Calculated properties

Calculations on W incorporated on the Hf sublattice complexed with Si incorporated on the Hf sublattice in ordered Hf₀.₅Zr₀.₅O₂ (No. 7) (polar orthorhombic phase, Hf and Zr in alternate (001) planes, charge +1, spin 1/2, about C1 symmetry, nucleus: O with 1 W at 1.97 Å, 1 Hf at 2.18 Å and 1 Zr at 2.22 Å, 1.97 Å from the atom with the most spin) with DD-PBE0 on HSE06 geometries yield a ¹⁷O A_iso of 0.45 MHz, an axial component of the ¹⁷O hyperfine tensor, (A∥ − A_iso)/2 of -8.16 MHz, an oxygen-17 quadrupole coupling constant (QCC) of 3.25 MHz and an atomic spin population (Voronoi partitioning) of 0.058 electrons.